Calculated properties

- clean Co(0001) surface, reaction Mo(NMe2)4 → C8H23MoN4* + H* (by C-H scission; Mo(NMe2)4 = tetrakis(dimethylamido)molybdenum), supercell area 0.84 nm², p_gas = 10 Pa: transition-state theory on optB88-vdW//r2SCAN+rVV10 (remark: r2SCAN+rVV10 missed its lab check on sticking probabilities; crowded by its periodic images; with estimated vibrations) base-10 logarithm of the per-site net rate in s⁻¹ at 150 °C, assuming no competing reactions 4.2, base-10 logarithm of the per-site net rate in s⁻¹ at 250 °C, assuming no competing reactions 4.1, base-10 logarithm of the per-site net rate in s⁻¹ at 350 °C, assuming no competing reactions 4.1, base-10 logarithm of the per-site net rate in s⁻¹ at 450 °C, assuming no competing reactions 4.1
- amorphous Al2O3 film surface with an areal OH density of 7.2/nm², reaction O-H* + Ru(EtCp)2 → O-Ru(EtCp)* + EtCpH (Ru(EtCp)2 = bis(ethylcyclopentadienyl)ruthenium) at a full inhibitor layer of butylphosphonic acid (bound by BuPO3H2 + OH* → PC4H10O3* + H2O; 5.4 per nm²), less one molecule per cell,, supercell area 1.11 nm², p_gas = 10 Pa: transition-state theory on optB88-vdW//r2SCAN+rVV10 (remark: not checked against measurements; a structure isn't fully relaxed; from a constrained structure, not a true saddle; one patch of a glass that a learned potential made; the final products' energy is unknown; the reference layer relaxed to a lower form; the slab has a lower form; with estimated vibrations) base-10 logarithm of the per-site net rate in s⁻¹ at 150 °C, assuming no competing reactions -67.2, base-10 logarithm of the per-site net rate in s⁻¹ at 250 °C, assuming no competing reactions -54.8, base-10 logarithm of the per-site net rate in s⁻¹ at 350 °C, assuming no competing reactions -46.4
- amorphous HfO2 film surface with an areal OH density of 6.7/nm², reaction O-[C3H9Si]* + MoCl5 → O-MoCl4* + [C3H9Si]Cl at a full inhibitor layer of (dimethylamino)trimethylsilane (bound by SiMe3(NMe2) + H* → SiC3H9* + C2H7N; 2.5 per nm²), less one molecule per cell,, supercell area 1.19 nm², p_gas = 10 Pa: transition-state theory on rev-vdW-DF2//r2SCAN+rVV10 (remark: not checked against measurements; one patch of a glass that a learned potential made; other bonds change too; with estimated vibrations) base-10 logarithm of the per-site net rate in s⁻¹ at 250 °C, assuming no competing reactions -8.2, base-10 logarithm of the per-site net rate in s⁻¹ at 400 °C, assuming no competing reactions -5.3, base-10 logarithm of the per-site net rate in s⁻¹ at 550 °C, assuming no competing reactions -4.7
- bare Cu(111), reaction Hf(NMe2)4 → C8H23HfN4* + H* (by C-H scission; Hf(NMe2)4 = tetrakis(dimethylamido)hafnium) at a full inhibitor layer of acetic acid (bound by AcOH → C2H3O2* + ½ H2; 6.7 per nm²), less one molecule per cell,, 1.48 nm² cell, gas at 10 Pa: transition-state theory on optB88-vdW//r2SCAN+rVV10 (remark: not checked against measurements; a product has no bond to the surface, and might desorb; assumes that the H is carried off; with estimated vibrations) base-10 logarithm of the per-site net rate in s⁻¹ at 150 °C, assuming no competing reactions -8.3, base-10 logarithm of the per-site net rate in s⁻¹ at 250 °C, assuming no competing reactions -7.7, base-10 logarithm of the per-site net rate in s⁻¹ at 350 °C, assuming no competing reactions -7.3
- amorphous MoO3 with an OH density of 4.1 nm⁻², as a model of native Mo oxide, reaction Hf(NMe2)4 → Hf(NMe2)3* + NMe2* (Hf(NMe2)4 = tetrakis(dimethylamido)hafnium) at a full inhibitor layer of acetic acid (bound by AcOH + OH* → C2H3O2* + H2O; 4.1 per nm²), supercell area 1.46 nm², p_gas = 10 Pa: transition-state theory on rev-vdW-DF2//r2SCAN+rVV10 (remark: not checked against measurements; a lower path may exist; a structure isn't fully relaxed; from a constrained structure, not a true saddle; includes a rearrangement of the surface; one patch of a glass that a learned potential made; other bonds change too; the product can fall back, so it assumes a further step that takes 1 s; the reference layer relaxed to a lower form; with estimated vibrations) base-10 logarithm of the per-site net rate in s⁻¹ at 150 °C, assuming no competing reactions -4.9, base-10 logarithm of the per-site net rate in s⁻¹ at 250 °C, assuming no competing reactions -7.0, base-10 logarithm of the per-site net rate in s⁻¹ at 350 °C, assuming no competing reactions -8.5
- amorphous SiO2 film surface with an areal OH density of 4.1/nm², reaction O-H* + SiH3(NiPr2) → O-SiH3* + HNiPr2 (SiH3(NiPr2) = (diisopropylamino)silane), supercell area 1.45 nm², p_gas = 10 Pa: transition-state theory on optB88-vdW//r2SCAN+rVV10 (remark: r2SCAN+rVV10 missed its lab check on sticking probabilities; one patch of a glass that a learned potential made; the reference surface relaxed to a lower form; the slab has a lower form) base-10 logarithm of the per-site net rate in s⁻¹ at 150 °C, assuming no competing reactions 4.3, base-10 logarithm of the per-site net rate in s⁻¹ at 250 °C, assuming no competing reactions 4.3, base-10 logarithm of the per-site net rate in s⁻¹ at 350 °C, assuming no competing reactions 4.1, base-10 logarithm of the per-site net rate in s⁻¹ at 450 °C, assuming no competing reactions 3.6
- amorphous Ta2O5 with 4.7 OH per nm², reaction [C4H9S]* + HfCl4 → Cl* + [C4H9S]HfCl3* at a full inhibitor layer of butanethiol (bound by BuSH + OH* → C4H9S* + H2O; 3.1 per nm²), less one molecule per cell,, 1.27 nm² cell, gas at 10 Pa: transition-state theory on ωB97M-V//r2SCAN+rVV10 (remark: not checked against measurements; an unconfirmed saddle; one patch of a glass that a learned potential made; the product can fall back, so it assumes a further step that takes 1 s; the slab has a lower form; with estimated vibrations) base-10 logarithm of the per-site net rate in s⁻¹ at 150 °C, assuming no competing reactions 1.0, base-10 logarithm of the per-site net rate in s⁻¹ at 250 °C, assuming no competing reactions 0.8, base-10 logarithm of the per-site net rate in s⁻¹ at 350 °C, assuming no competing reactions 0.7
- clean W(110) surface, reaction Ru(EtCp)2 → C14H17Ru* + H* (by C-H scission; Ru(EtCp)2 = bis(ethylcyclopentadienyl)ruthenium) at a full inhibitor layer of trimethoxy(propyl)silane (bound by Si(nPr)(OMe)3 → SiC5H13O2* + CH2O* + ½ H2; 2.0 per nm²), less one molecule per cell,, supercell area 1.48 nm², p_gas = 10 Pa: transition-state theory on r2SCAN+rVV10 (remark: not checked against measurements; the reference layer relaxed to a lower form; with estimated vibrations) base-10 logarithm of the per-site net rate in s⁻¹ at 150 °C, assuming no competing reactions 4.2, base-10 logarithm of the per-site net rate in s⁻¹ at 250 °C, assuming no competing reactions 4.1, base-10 logarithm of the per-site net rate in s⁻¹ at 350 °C, assuming no competing reactions 4.1